PBEsol gives orthorhombic AlGaTiZn (Pmmm, #47) a resistivity ρ at 300 K of 7 μΩ cm. optB88-vdW predicts that Ba2SrS3 (P-3m1) has an atomic volume of 31 Å³ per atom. HSE06 predicts that trigonal Al$_{2}$BaC$_{2}$ (P-3m1, #164) (in the SrAl$_{2}$C$_{2}$ lattice) (remark: doubtful) has a calculated lowest direct bandgap of 0.924 eV. PBEsol gives trigonal Al$_{3}$InSb$_{4}$ (P3m1, #156) (remark: without LO-TO splitting) a highest-frequency Γ mode without LO–TO splitting of 319 cm⁻¹. PBEsol predicts that tetragonal Ba$_{3}$O$_{4}$Pt (I4/mmm, #139) (remark: doubtful) has a m$_{h}$* (harmonic average over directions) of 2.518 m_0. SevenNet-l3i5 (machine-learned potential) gives SrCaIr2Fe2Ge4 (C222) a G$_{H}$ of 36.29 GPa, an E$_{Hill}$ of 94.19 GPa, a highest Gamma-point phonon wavenumber of the calculated cell of 245.4 cm⁻¹, an energy of mixing ΔE$_{mix}$ (reference states: CaIrFeGe$_{2}$ and SrIrFeGe$_{2}$, both in space group I-4m2) of 4.079 meV/atom, an isotropic Poisson ratio (VRH) of 0.298 and an aggregate compressional wave velocity V$_{P}$ of 3.895 km/s. HSE06 predicts that orthorhombic Co$_{6}$GeSi$_{2}$Zn$_{3}$ (Cmmm, #65) ((001) biaxial strain, ε = +2%) has an atomic volume of 11 Å³ per atom. BEEF-vdW gives rhombohedral InSSeSn (R3m, #160) a density of states N(E) averaged over approximately E$_{F}$ ± 0.2 eV of 0.683 states/eV per atom and a Fermi-surface average of v$_{F}$ of 4.161 10⁵ m/s. HSE06 predicts that Sr2AuSb (Fm-3m) has a calculated bandgap energy of 0.9 eV. PBEsol predicts that monoclinic In$_{10}$NP (P2/m, #10) (in the Y$_{10}$PN lattice) has a density of states N(E) averaged over approximately E$_{F}$ ± 0.4 eV of 0.469 states/eV per atom. r²SCAN gives Tl3In2Cl2Br3 (Cm) (+2.4% biaxial strain in the (001) plane, other dimensions held) a calculated bandgap energy of 2.2 eV. r²SCAN+D3(BJ)-ATM gives monoclinic MoTa$_{10}$W (C2/m, #12) ((001) biaxial strain, ε = +0.75%) a density of states N(E) averaged over approximately E$_{F}$ ± 0.4 eV of 1.098 states/eV per atom. SCAN gives GaB2AlN3As (Pm) (remark: doubtful: it includes the strain energy of another functional's geometry) an energy of mixing ΔE$_{mix}$ (reference states: Ga$_{3}$AlN$_{3}$As and B$_{3}$AlN$_{3}$As, both in space group Pm) of 115.1 meV/atom. r²SCAN+rVV10 gives GeSnS3Te (P3m1) a ΔE$_{f}$ of -0.2 eV/atom. r²SCAN predicts that tetragonal C$_{2}$CrMoTiV (P4mm, #99) has a min. optical phonon freq. at Γ (imag. as negative) of 163.9 cm⁻¹. PBEsol gives tetragonal O$_{2}$Sb$_{2}$Se (I4/mmm, #139) a bulk modulus B of 95 GPa. r²SCAN predicts that orthorhombic BrCl$_{3}$Cs$_{2}$I$_{2}$Sn (Fmm2, #42) has a maximum distance from Cs to its first-shell neighbors of 4.025 angstrom. HSE06 gives RhNiAg4 (Pmmm) (on the lattice of RhPdAg4) (remark: doubtful) a spin polarization P close to the Fermi level of -29.51 %. PBEsol predicts that LaYCN2O2 (P3m1) has a min. optical phonon freq. at Γ (imag. as negative) of 105.6 cm⁻¹, an average ε$_{∞}$ of 4.242, an orientation-averaged phonon thermal conductivity at 300 K of 4.624 W m⁻¹ K⁻¹, an in-plane (⊥ c) lattice thermal conductivity at 300 K of 5.582 W m⁻¹ K⁻¹, a c-axis phonon thermal conductivity κ$_{ph}$ at T = 300 K of 2.710 W m⁻¹ K⁻¹ and an average lattice thermal conductivity of the isotopically pure crystal at 300 K of 4.624 W m⁻¹ K⁻¹. PBEsol gives trigonal Ge$_{11}$Si$_{5}$ (P3m1, #156) (remark: without LO-TO splitting) a highest-frequency Γ mode without LO–TO splitting of 469 cm⁻¹. HSEsol gives MgPtPdSn (F-43m) a c$_{44}$ of 75.92 GPa and an isotropic Poisson ratio (VRH) of 0.369. LDA predicts that tetragonal AuI$_{2}$K$_{3}$ (I4/mmm, #139) has an atomic volume of 38 Å³ per atom. HSE06 predicts that MgHgZn2Se4 (P3m1) has a calculated lowest direct bandgap of 1.346 eV and a m$_{h}$* (harmonic average over directions) of 0.340 m_0. PBEsol predicts that KInO2 (R-3m) (on the lattice of KLuO2) has a min. optical phonon freq. at Γ (imag. as negative) of 102.4 cm⁻¹, an average ε$_{∞}$ of 3.993, a static refractive index n(0) averaged over directions of 1.998 and a n$_{e}$ − n$_{o}$ of -0.204. PBEsol gives orthorhombic AlCoCuHf (Pmm2, #25) (remark: doubtful) a resistivity ρ at 300 K of 29 μΩ cm. PBEsol gives orthorhombic BrCsI$_{3}$PbRb (Imm2, #44) a m$_{h}$* (harmonic average over directions) of 0.263 m_0 and a highest Gamma-point phonon wavenumber of the calculated cell of 111.7 cm⁻¹. PBEsol gives trigonal Al$_{2}$AsBP$_{2}$ (P3m1, #156) a calculated bandgap energy of 0.9 eV. PET-OMAD-S (machine-learned potential) predicts that trigonal La$_{3}$S$_{2}$Se (P-3m1, #164) has a c$_{44}$ of 53.47 GPa, an isotropic Poisson ratio (VRH) of 0.378, an aggregate compressional wave velocity V$_{P}$ of 4.232 km/s, a transverse wave speed c$_{T}$ in a polycrystalline solid of 1.877 km/s and a Debye temperature from elastic constants of 214.3 K. r²SCAN predicts that triclinic Cl$_{6}$FeIn (P-1, #2) (remark: doubtful) has a m$_{h}$* (harmonic average over directions) of 1.563 m_0. PBEsol predicts that orthorhombic AgScSe$_{3}$Sr (Cmcm, #63) has a calculated lowest direct bandgap of 1.025 eV. PBEsol predicts that rhombohedral BaBi$_{2}$O$_{6}$Pd (R3, #146) has a G$_{H}$ of 32.88 GPa, an E$_{Hill}$ of 85.98 GPa, a c$_{11}$ of 150.1 GPa, a c$_{12}$ of 77.65 GPa and a c$_{13}$ of 40.79 GPa. HSE06 gives tetragonal Bi$_{2}$LaNi (P4/nmm, #129) an atomic volume of 26 Å³ per atom.